Simulation summary

| Crystal | Symmetry | Method | C11 [GPa] | C12 [GPa] | C13 [GPa] | C33 [GPa] | C44 [GPa] | C14 [GPa] |
|---|---|---|---|---|---|---|---|---|
| FeAl2F9 | P-3m1 | r2SCAN+U | 215 | 69.1 | 99.3 | 189 | 103 | -42.2 |